Formula, Case, Functional, Remark, Principal ²⁷Al hyperfine value (smallest in size) [MHz], Principal ²⁷Al hyperfine value (middle in size) [MHz], Principal ²⁷Al hyperfine value (largest in size) [MHz]
aluminium nitride, "defect pair of C incorporated on the N sublattice and C incorporated on the N sublattice, charge +1, spin 1/2, about Cs symmetry, nucleus: Al with 3 N at 1.89 Å and 2 C at 1.94 to 2.30 Å, 1.94 Å from the atom with the most spin", HSE06, this charge is never the stable one; the isotropic part lacks core polarization, -7.91, -8.75, -10.1